Calculated properties

VSn4S3Se7 (P3m1, no. 156), In substituting for Sn (site 2 of 4), 1/12 substitution by HSE06+D3(BJ) (remark: doubtful: the cells may differ in a second way, such as a distortion that only some of them made, so their differences needn't come from the stated change) => net spin moment of the cell 4.588 μB
RbLiCrO4 (P31c, no. 159), H substituting for O (5-fold site), 1/24 substitution by vdW-DF-C09 => net spin moment of the cell 1 μB, largest spin moment on one atom 0.778 μB